Crystal; Symmetry; Method; Result; expt.
C6H8N2O; No. 14; r2SCAN+rVV10 shifted to the HSE06 gap; "long-wavelength limit of the optical refractive index n∞ 1.74; optical dielectric constant 3.02; refractive index at 589 nm 1.78; optical anisotropy Δn in the long-wavelength limit 0.219; optical anisotropy Δn (589 nm) 0.246; Abbe number 23"; -
SrVF5; No. 14; r2SCAN+U shifted to the HSE06 gap; "long-wavelength limit of the optical refractive index n∞ 1.53; optical dielectric constant 2.33; refractive index at 589 nm 1.54; optical anisotropy Δn in the long-wavelength limit 0.026; optical anisotropy Δn (589 nm) 0.028; Abbe number 55"; -
BaCeBr6; No. 9; r2SCAN+rVV10 shifted to the HSE06 gap; "long-wavelength limit of the optical refractive index n∞ 1.94; optical dielectric constant 3.77; refractive index at 589 nm 2.09; optical anisotropy Δn in the long-wavelength limit 0.050; optical anisotropy Δn (589 nm) 0.067; E_onset (direct absorption, α = 1/μm) 2.59 eV"; -
NaGd2OsO6; No. 14; r2SCAN shifted to the HSE06 gap; "long-wavelength limit of the optical refractive index n∞ 2.15; optical dielectric constant 4.64; refractive index at 589 nm 2.24; optical anisotropy Δn in the long-wavelength limit 0.055; optical anisotropy Δn (589 nm) 0.052; E_onset (direct absorption, α = 1/μm) 2.74 eV"; -
Rb2LiAs; No. 63; r2SCAN+rVV10 shifted to the HSE06 gap; "long-wavelength limit of the optical refractive index n∞ 2.41; optical dielectric constant 5.80; refractive index at 589 nm 2.89; optical anisotropy Δn in the long-wavelength limit 0.039; optical anisotropy Δn (589 nm) 0.057; E_onset (direct absorption, α = 1/μm) 1.60 eV"; -
C12H16Cl3Cu3N4; No. 2; r2SCAN+rVV10 shifted to the HSE06 gap; "long-wavelength limit of the optical refractive index n∞ 1.89; optical dielectric constant 3.57; refractive index at 589 nm 2.03; optical anisotropy Δn in the long-wavelength limit 0.306; optical anisotropy Δn (589 nm) 0.523; E_onset (direct absorption, α = 1/μm) 2.53 eV"; -
LaGaI4; C2/m; r2SCAN+rVV10 shifted to the HSE06 gap; "long-wavelength limit of the optical refractive index n∞ 2.23; optical dielectric constant 4.98; refractive index at 589 nm 2.39; optical anisotropy Δn in the long-wavelength limit 0.158; optical anisotropy Δn (589 nm) 0.231; E_onset (direct absorption, α = 1/μm) 2.85 eV"; -
C8H16Mn3N6O16; No. 2; r2SCAN+U+rVV10 shifted to the HSE06 gap; "long-wavelength limit of the optical refractive index n∞ 1.65; optical dielectric constant 2.72; refractive index at 589 nm 1.67; optical anisotropy Δn in the long-wavelength limit 0.280; optical anisotropy Δn (589 nm) 0.299; Abbe number 35"; -
Rb3Y2InO6; No. 12; r2SCAN shifted to the HSE06 gap; "long-wavelength limit of the optical refractive index n∞ 1.85; optical dielectric constant 3.44; refractive index at 589 nm 1.89; optical anisotropy Δn in the long-wavelength limit 0.065; optical anisotropy Δn (589 nm) 0.072; Abbe number 36"; -
Ag2HgGeTe2S2; C2; r2SCAN+rVV10 shifted to the HSE06 gap; "long-wavelength limit of the optical refractive index n∞ 3.11; optical dielectric constant 9.68; refractive index at 589 nm 3.38; optical anisotropy Δn in the long-wavelength limit 0.157; optical anisotropy Δn (589 nm) 0.461; E_onset (direct absorption, α = 1/μm) 0.89 eV"; -
C22H30NiS4; No. 2; r2SCAN+rVV10 shifted to the HSE06 gap; "long-wavelength limit of the optical refractive index n∞ 1.79; optical dielectric constant 3.20; refractive index at 589 nm 1.83; optical anisotropy Δn in the long-wavelength limit 0.148; optical anisotropy Δn (589 nm) 0.162; Abbe number 26"; -
Sr(SH)2; No. 164; r2SCAN+rVV10 shifted to the HSE06 gap; "long-wavelength limit of the optical refractive index n∞ 1.81; optical dielectric constant 3.28; refractive index at 589 nm 1.86; optical anisotropy Δn in the long-wavelength limit 0.019; optical anisotropy Δn (589 nm) 0.031; Abbe number 26"; -
lithium tetrachlorogallate (LiGaCl4); No. 14; r2SCAN shifted to the HSE06 gap; "long-wavelength limit of the optical refractive index n∞ 1.68; optical dielectric constant 2.82; refractive index at 589 nm 1.70; optical anisotropy Δn in the long-wavelength limit 0.035; optical anisotropy Δn (589 nm) 0.038; Abbe number 45"; -
V3OF11; No. 4; r2SCAN+U+rVV10 shifted to the HSE06 gap; "long-wavelength limit of the optical refractive index n∞ 1.76; optical dielectric constant 3.10; refractive index at 589 nm 1.80; optical anisotropy Δn in the long-wavelength limit 0.139; optical anisotropy Δn (589 nm) 0.143; Abbe number 25"; -
Na2BeSnAs2; No. 156; r2SCAN shifted to the HSE06 gap; "long-wavelength limit of the optical refractive index n∞ 3.05; optical dielectric constant 9.29; refractive index at 589 nm 3.92; optical anisotropy Δn in the long-wavelength limit 0.434; optical anisotropy Δn (589 nm) 0.786; E_onset (direct absorption, α = 1/μm) 1.66 eV"; -
barium aluminosilicate (BaAl2Si2O8); No. 164; r2SCAN shifted to the HSE06 gap; "long-wavelength limit of the optical refractive index n∞ 1.56; optical dielectric constant 2.42; refractive index at 589 nm 1.57; optical anisotropy Δn in the long-wavelength limit 0.002; optical anisotropy Δn (589 nm) 0.002; Abbe number 70"; BaAl2Si2O8 (celsian, C2/c): refractive index 1.59 (at 589 nm, single listed value), size of the birefringence 0.01 (at 589 nm)